{"compound": "Ti2Cr2CN3", "space_group": "R-3m", "system": "neutral Cr vacancy, 32-atom cell", "method": "MS-B86bl", "mean density of states in a window of roughly ±0.4 eV centred on E_F [states/eV per atom]": 0.407, "spin polarization P close to the Fermi level [%]": 21.94, "net spin magnetization integrated over the cell [μB]": 14.47, "maximum spin magnetic moment on a single atom [μB]": 2.400}
{"compound": "body-centered cubic sodium", "system": "Bi_{Na} center, 1 in 32", "method": "LDA", "remark": "doubtful: the k-mesh, or the interpolation on it, may be too coarse", "mean density of states in a window of roughly ±0.4 eV centred on E_F [states/eV per atom]": 0.472}
{"compound": "FeCo2PtN", "space_group": "P4/mmm", "system": "neutral Fe-on-Pt antisite, 30-atom cell", "method": "optPBE-vdW", "mean density of states in a window of roughly ±0.4 eV centred on E_F [states/eV per atom]": 0.946, "spin polarization P close to the Fermi level [%]": -53.89, "net spin magnetization integrated over the cell [μB]": 38.11, "maximum spin magnetic moment on a single atom [μB]": 2.956}
{"compound": "B2 RhAl", "space_group": "Pm-3m", "system": "Ge substituting for Rh, 1 in 32", "method": "r2SCAN+rVV10+SOC", "mean density of states in a window of roughly ±0.4 eV centred on E_F [states/eV per atom]": 0.305}
{"compound": "La2Ru3Ni", "space_group": "R-3m", "system": "neutral Ni vacancy, 24-atom cell", "method": "HSE06", "mean density of states in a window of roughly ±0.4 eV centred on E_F [states/eV per atom]": 0.505}
{"compound": "monoclinic Ta7HfC8", "space_group": "P2/m", "system": "V_{Ta}⁰ center (site 1 of 5), 32-atom cell", "method": "r2SCAN+SOC", "mean density of states in a window of roughly ±0.4 eV centred on E_F [states/eV per atom]": 0.271}
{"compound": "tetragonal AuFe2Hf5", "space_group": "I4/mcm", "method": "GAM", "mean density of states in a window of roughly ±0.4 eV centred on E_F [states/eV per atom]": 0.936}
{"compound": "hexagonal PdMnP", "space_group": "P-62m", "system": "H_{i}⁰ center, 27-atom cell", "method": "PBEsol", "mean density of states in a window of roughly ±0.4 eV centred on E_F [states/eV per atom]": 0.594, "spin polarization P close to the Fermi level [%]": -45.19, "net spin magnetization integrated over the cell [μB]": 17.31, "maximum spin magnetic moment on a single atom [μB]": 2.075}
{"compound": "orthorhombic Pd5Si", "space_group": "Cmcm", "method": "r²SCAN", "mean density of states in a window of roughly ±0.4 eV centred on E_F [states/eV per atom]": 0.646}
{"compound": "trigonal Cu5Ni2Co3", "space_group": "P3m1", "system": "Fe_{Cu} center (site 1 of 5), 20% Fe", "method": "HSEsol", "mean density of states in a window of roughly ±0.4 eV centred on E_F [states/eV per atom]": 0.425, "spin polarization P close to the Fermi level [%]": -47.37, "net spin magnetization integrated over the cell [μB]": 10.14, "maximum spin magnetic moment on a single atom [μB]": 3.149}
{"compound": "orthorhombic NiPS", "space_group": "Pca2_1", "system": "V_{S}⁰ center, 24-atom cell", "method": "PBEsol", "mean density of states in a window of roughly ±0.4 eV centred on E_F [states/eV per atom]": 0.519}
{"compound": "cubic uranium trisilicide", "space_group": "Pm-3m", "system": "Sr_{U} center, 1 in 8", "method": "HSE06", "mean density of states in a window of roughly ±0.4 eV centred on E_F [states/eV per atom]": 0.480}
{"compound": "V4GeSiN2", "space_group": "P-6m2", "system": "Ga substituting for Ge, 1 in 4", "method": "r2SCAN+D3(BJ)", "mean density of states in a window of roughly ±0.4 eV centred on E_F [states/eV per atom]": 0.720}
{"compound": "hexagonal Os2U", "space_group": "P6_3/mmc", "method": "BEEF-vdW", "mean density of states in a window of roughly ±0.4 eV centred on E_F [states/eV per atom]": 1.851}
{"compound": "Mo2Y2O7 pyrochlore", "method": "r2SCAN+D3(BJ)-ATM", "mean density of states in a window of roughly ±0.4 eV centred on E_F [states/eV per atom]": 0.224, "spin polarization P close to the Fermi level [%]": 99.98, "maximum spin magnetic moment on a single atom [μB]": 1.323}
{"compound": "orthorhombic W3TaS4Se4", "space_group": "Imm2", "system": "V_{W}⁰ center (next to 4 S and 2 Se), 24-atom cell", "method": "rev-vdW-DF2", "mean density of states in a window of roughly ±0.4 eV centred on E_F [states/eV per atom]": 0.234}
{"compound": "Ba2HfNbO6", "space_group": "I4/mmm", "method": "r2SCAN-L", "mean density of states in a window of roughly ±0.4 eV centred on E_F [states/eV per atom]": 0.262}
{"compound": "cubic NiIrY2", "space_group": "Fm-3m", "system": "Zr_{Y} center, 1 in 16", "method": "HSE06", "mean density of states in a window of roughly ±0.4 eV centred on E_F [states/eV per atom]": 0.436}
{"compound": "tetragonal Au16Fe2Ti9", "space_group": "I4/mmm", "system": "close pair", "method": "OFR2", "remark": "doubtful", "mean density of states in a window of roughly ±0.4 eV centred on E_F [states/eV per atom]": 0.531, "spin polarization P close to the Fermi level [%]": -22.66, "net spin magnetization integrated over the cell [μB]": 1.059, "maximum spin magnetic moment on a single atom [μB]": 2.197}
{"compound": "TaNbCAs", "space_group": "P63mc", "method": "HSE12", "mean density of states in a window of roughly ±0.4 eV centred on E_F [states/eV per atom]": 0.246}
{"compound": "SrLaY2Co", "space_group": "P2/m", "system": "Zr substituting for La, 1 in 6", "method": "r²SCAN", "mean density of states in a window of roughly ±0.4 eV centred on E_F [states/eV per atom]": 1.081}
{"compound": "tetragonal Cu4PdSr2Sb3", "space_group": "P-4m2", "system": "Pd_{Cu}⁰ center (site 2 of 3), 30-atom cell", "method": "r²SCAN", "mean density of states in a window of roughly ±0.4 eV centred on E_F [states/eV per atom]": 0.312}
{"compound": "monoclinic Al6RhIr", "space_group": "C2/m", "method": "PBEsol", "mean density of states in a window of roughly ±0.4 eV centred on E_F [states/eV per atom]": 0.226, "mixing energy relative to IrAl3 and RhAl3 in the P63/mmc structure [meV/atom]": 2.429}
{"compound": "tetragonal HfScN2", "space_group": "P4/mmm", "method": "PBEsol", "mean density of states in a window of roughly ±0.4 eV centred on E_F [states/eV per atom]": 0.218}